Simulation summary

Crystal  Symmetry  Case  Theory  Remark  Specific surface energy [J/m^2]
anti-K2NiF4-type Sr₄Sb₂O(100) surface  -  12.3 Å thin film  PBE+D4  doubtful: it includes the strain energy of another functional's geometry  0.84
ScZn3  P63/mmc  (0001) surface, 4.4 Å film  AM05  doubtful: it includes the strain energy of another functional's geometry  1.60
B2 ScRu  Pm-3m  (110) surface, 9.1 Å film  DFT-PBE  -  1.86
Y₂ScInN₄(110) surface  P4mm  7.1 Å thin film  SCAN  doubtful: it includes the strain energy of another functional's geometry  1.04
Zr₂TaC₃(10-10) surface  P-3m1  11.2 Å thin film  DFT-PBEsol  -  3.66
Cu3In2AlO6  C2/m  (100) surface, 7.1 Å film  MACE-MPA-0+D3(BJ) (machine-learned potential)  -  1.92
Co₂Cu(001) surface  P2/m  18.2 Å thin film  MEAM (force field)  -  1.51
rock-salt SrTe(110) surface  -  11.9 Å thin film  DFT-PBE  doubtful: it includes the strain energy of another functional's geometry  0.58
TiCo₂Be(110) surface  Fm-3m  5.9 Å thin film  DFT (r2SCAN)  doubtful: it includes the strain energy of another functional's geometry  2.90
wurtzite BP(10-10) surface  -  8.3 Å thin film  DFT (LDA)  doubtful: it includes the strain energy of another functional's geometry  1.76
LiInO₂(001) surface  I4₁/amd  7.0 Å thin film  SevenNet-l3i5 (machine-learned potential)  -  0.75
InGaSbBi(11-20) surface  R3m  6.8 Å thin film  DFT-PBEsol  -  0.40